## tetragonal TiRu2NiAl2 (space group No. 99), Cd incorporated on the Al sublattice (next to 5 Al, 4 Ni, 4 Ru and 1 Ti), 1 of 8 replaced
PET-MAD-S 1.6 (machine-learned potential) results
energy of substitution: 2.16 eV

## V2O3F3 (space group P1), W substituting for V (site 1 of 4), 1 in 12
r²SCAN+rVV10 results
remark: doubtful: it includes the strain energy of another functional's geometry
energy of substitution: 0.66 eV

## trigonal BaMgZn2Al2 (space group No. 164), Ga incorporated on the Zn sublattice, 1 of 8 replaced
DFT-PBEsol results
energy of substitution: -0.28 eV

## trigonal W3VS4Te4 (space group No. 156), Se incorporated on the Te sublattice (site 2 of 4), 1 of 16 replaced
DFT-PBEsol results
remark: doubtful: it includes the strain energy of another functional's geometry
energy of substitution: -1.02 eV

## tetragonal Cu2Te2O5Cl2 (space group No. 81), Br incorporated on the Cl sublattice, 1 of 8 replaced
DFT-r2SCAN results
remark: not the ground state
energy of substitution: 0.34 eV

## α-iron disilicide, Sc incorporated on the Fe sublattice, 1 of 8 replaced
DFT-r2SCAN results
remark: doubtful
energy of substitution: 2.38 eV

## monoclinic Hf2ZrTaS8 (space group No. 8), As incorporated on the S sublattice (site 6 of 8), 1 of 16 replaced
PET-OMat-S (machine-learned potential) results
remark: doubtful: it includes the strain energy of another functional's geometry
energy of substitution: 1.81 eV

## hexagonal Mg7Y3Ru (space group No. 194), Ta incorporated on the Y sublattice, 1 of 12 replaced
r²SCAN+SOC results
remark: doubtful: it includes the strain energy of another functional's geometry
energy of substitution: 1.96 eV

## tetragonal tantalum monoarsenide (space group No. 109), Nb incorporated on the As sublattice, 1 of 18 replaced
BEEF-vdW results
remark: doubtful: it includes the strain energy of another functional's geometry
energy of substitution: 3.50 eV

## tetragonal MgWPt2 (space group No. 123), Ag incorporated on the Mg sublattice, 1 of 8 replaced
optB86b-vdW results
remark: doubtful: it includes the strain energy of another functional's geometry
energy of substitution: 0.84 eV

## trigonal NbWMoS6 (space group No. 156), Sb incorporated on the S sublattice (site 1 of 6), 1 of 24 replaced
rVV10 results
energy of substitution: 2.22 eV

## monoclinic URu2Si2 (space group No. 12), Y incorporated on the U sublattice, 1 of 6 replaced
MACE-MPA-0 (machine-learned potential) results
energy of substitution: -1.07 eV

## pilsenite (Bi4Te3), Ge incorporated on the Bi sublattice (6-fold site), 1 of 16 replaced
DFT-r2SCAN results
energy of substitution: 0.48 eV

## trigonal LaIrSbO6 (space group No. 149), N incorporated on the O sublattice, 1 of 18 replaced
SevenNet-0 (machine-learned potential) results
energy of substitution: 3.43 eV

## cubic tin(IV) oxide (space group No. 205), Si incorporated on the O sublattice, 1 of 16 replaced
SevenNet-l3i5 (machine-learned potential) results
energy of substitution: 5.01 eV

## orthorhombic Sc2IrPd3Si4 (space group No. 21), In incorporated on the Pd sublattice (4-fold site), 1 of 9 replaced
DFT-r2SCAN results
remark: doubtful
energy of substitution: 2.44 eV

## Zr4PtAg (space group P4/mmm), Al substituting for Pt, 1 in 4
DFT-r2SCAN results
energy of substitution: 1.88 eV

## hexagonal V4InC2Sb (space group No. 187), Hg incorporated on the In sublattice, 1 of 4 replaced
DFT (LDA) results
remark: doubtful: it includes the strain energy of another functional's geometry
energy of substitution: 0.14 eV

## monoclinic CaNi5Al7 (space group No. 5), Si incorporated on the Al sublattice (next to 6 Al and 4 Ni), 1 of 14 replaced
DFT-HSE06 results
energy of substitution: -0.12 eV

## trigonal Ir2Rh7 (space group No. 162), Fe incorporated on the Ir sublattice, 1 of 6 replaced
PET-OMat-S (machine-learned potential) results
energy of substitution: -0.02 eV

## monoclinic Al4NP3 (space group No. 8), Ge incorporated on the Al sublattice (site 3 of 4), 1 of 16 replaced
DFT-PBEsol results
energy of substitution: 1.93 eV

## tetragonal ScAg2GaS4 (space group No. 82), Hg incorporated on the Ga sublattice, 1 of 5 replaced
MACE-MPA-0 (machine-learned potential) results
energy of substitution: 1.97 eV

## tetragonal Sr2Pt4Zn3In (space group No. 115), Ga incorporated on the In sublattice, 1 of 4 replaced
DFT-PBEsol results
energy of substitution: -0.49 eV

## tetragonal Ru2ZnO6 (space group No. 136), Ir incorporated on the Ru sublattice, 1 of 8 replaced
DFT-PBEsol results
energy of substitution: 0.65 eV

## InGa5PAs5 (space group Pm), Al substituting for Ga (site 4 of 5), 1 in 10
DFT-PBEsol results
energy of substitution: -0.24 eV

## trigonal Hf3Ta2NbN6 (space group No. 156), C incorporated on the N sublattice (site 4 of 6), 1 of 24 replaced
DFT-r2SCAN results
energy of substitution: 1.30 eV

## monoclinic diarsenic trioxide (space group No. 5), Ge incorporated on the As sublattice, 1 of 12 replaced
rVV10 results
energy of substitution: 0.63 eV

## CaMgLa2 (space group P4/mmm), Sr substituting for Ca, 1 in 8
AM05 results
remark: doubtful: it includes the strain energy of another functional's geometry
energy of substitution: 0.15 eV

## monoclinic InGa4As2Sb3 (space group No. 8), P incorporated on the Sb sublattice (next to 4 Ga), 1 of 9 replaced
DFT-PBEsol results
energy of substitution: -0.33 eV

## rhombohedral Cd4HgSTe4 (space group No. 160), Se incorporated on the S sublattice, 1 of 4 replaced
optB88-vdW results
energy of substitution: 0.12 eV

## monoclinic Nb2W2S5Te3 (space group No. 6), Ta incorporated on the Nb sublattice (4-fold site), 1 of 4 replaced
r²SCAN+D3(BJ) results
energy of substitution: 0.09 eV

## orthorhombic HMnOCl (space group No. 36), Zn incorporated on the Mn sublattice, 1 of 8 replaced
DFT (LDA) results
remark: doubtful: it includes the strain energy of another functional's geometry
energy of substitution: -0.20 eV